F-43m AlAs containing 6.8×10²⁰ cm⁻³ of Ge_Al defects (3.12% of Al sites) (non-SOC calculation, ordered array of neutral impurities, host at its undoped r2SCAN lattice constants) was studied in LAK on r2SCAN geometries (remark: not checked against measurements), where its computed majority-channel Ge s gap-level centroid, E − E_VBM equals 1.85 eV, its computed E_min − E_VBM of the majority-spin Ge s in-gap band equals 1.61 eV, its computed top of the majority-spin Ge s level in the gap above the valence band edge equals 1.94 eV, its filling of the majority-spin germanium s level in the gap equals 98 % and its Ge weight of the majority-spin Ge s gap level equals 30 %.